PBE gives Al2CS [R3m] (-3.6% biaxial strain in the (0001) plane) (remark: without LO-TO splitting) a highest zone-center phonon of 732 cm⁻¹.
PBE gives ZnTlGaO4 [R3m] (-2% uniaxial strain along [11-20]) an electron effective mass of 0.11 electron masses.
revPBE predicts that Pd₂CoNiSn₂Si₂ [Pm] (at the lattice parameters of Pd₂CoNiGe₂Si₂) has a density of states within about 0.2 eV of the Fermi level of 0.237 states/eV per atom.
When Pt3Fe (Pm-3m) is measured, the ordered moment is 3.3 μB (Cu3Au type, for Fe, 0 K, saturation moment). optB86b-vdW predicts that isoferroplatinum (Pt₃Fe) (remark: not the ground state) has an elastic constant C12 of 200.3 GPa, an elastic constant C44 of 104.0 GPa, a largest spin moment on one atom of 3.204 μB, a Poisson's ratio (Hill average) of 0.345, a longitudinal speed of sound in a polycrystal of 4.397 km/s and a transverse speed of sound in a polycrystal of 2.140 km/s.
PBE gives Co₂Pd [Immm] (-3% equibiaxial strain in (001)) a density of states within about 0.2 eV of the Fermi level of 1.049 states/eV per atom, a mean Fermi velocity of 2.928 10⁵ m/s, a spin polarisation near the Fermi level of -76.47 % and a largest spin moment on one atom of 1.756 μB.
PBE gives MnFePtNi [Pmmm] (+1.6% strain applied along the [100] axis) a magnetic moment of 1.8 μB per atom.
MACE-MPA-0 (machine-learned potential) predicts that BaZrSi₂ [Amm2] has a formation energy of -0.4 eV per atom.
LAK gives K2PbSnO3 [C2] (+2% biaxial strain in the (001) plane) (remark: doubtful: it includes the strain energy of another functional's geometry) an energy relative to the unstrained cell of -0.871 meV/atom.
PBEsol gives W₈CoCuSi₂ [P422] a density of 16.12 g/cm³, a mean distance to the nearest neighbour of 2.492 Å, a lattice constant a of 5.900 Å, a lattice constant c of 4.880 Å and a mean distance from the Cu site to its 10 nearest neighbours of 2.513 Å.
HSE06@PBE predicts that ordered Hf₀.₅Zr₀.₅Si₀.₅Ge₀.₅O₄ [I-4m2] (+3% strain applied along the [110] axis) has a calculated band gap of 6.6 eV.
PET-MAD-S 1.6 (machine-learned potential) gives ordered In₀.₇₅Ga₁.₂₅NAs [P3m1] (-0.75% strain applied along the [1-100] axis) a volume of 18 Å³ per atom.
In experiments on HfO2 (phase not stated), the smallest direct gap is 5.9 eV. HSE06 gives HfO2 [P-3m1] a calculated smallest direct gap of 6.551 eV.
PBE predicts that AlSc₃O₆ [Cm] has a hole mass (harmonic mean over directions) of 2.510 m_e.
PBEsol gives ordered Ga₀.₅Al₀.₅P₀.₇₅As₀.₂₅ [Pm] (remark: without LO-TO splitting) a highest zone-center phonon of 430 cm⁻¹.
r2SCAN predicts that VSiC₂ [P6₃mc] has a formation energy of 0.0 eV per atom.
GFN1-xTB (tight binding) predicts that dibismuth tritelluride [R-3m] (+2.4% equibiaxial strain in (0001)) has a lowest optical phonon at the zone centre (negative if imaginary) of 40.88 cm⁻¹.
PBE gives SrHg [Pm-3m] (at the lattice parameters of CaHg) an elastic constant C44 of 33.27 GPa, a Poisson's ratio (Hill average) of 0.320, a longitudinal speed of sound in a polycrystal of 3.201 km/s, a transverse speed of sound in a polycrystal of 1.647 km/s and an elastic Debye temperature of 182.1 K.
GFN1-xTB (tight binding) predicts that ordered Ge₀.₁₂₅Si₀.₈₇₅ [Amm2] (remark: without LO-TO splitting) has a highest zone-center phonon of 443 cm⁻¹.
PBEsol predicts that ordered CuIn₀.₅Ga₀.₅O₂ [C2/m] has a mean distance from the Ga site to its 6 nearest neighbours of 2.018 Å.
SevenNet-l3i5 (machine-learned potential) predicts that NaLaTa₂O₆ [P4/mmm] (remark: without LO-TO splitting) has a highest zone-center phonon of 675 cm⁻¹.
WC predicts that CdScS2Cl [P2/m] has a formation energy of -1.2 eV per atom.
PBE predicts that ordered Cd₀.₅Zn₀.₅Ga₂O₄ [C2/m] (+1% equibiaxial strain in (001)) has a lattice constant a of 10.52 Å, a lattice constant b of 6.212 Å, a lattice constant c of 5.985 Å, a density of 6.041 g/cm³, a mean distance to the nearest neighbour of 1.969 Å and a shortest distance from Zn to its first shell of neighbours of 2.121 Å.
PBE predicts that MnNiGaSn [F-43m] has a calculated band gap of 0.0 eV.
r2SCAN+D3(BJ) gives GaBNSb [P-6m2] a density of states within about 0.2 eV of the Fermi level of 0.051 states/eV per atom.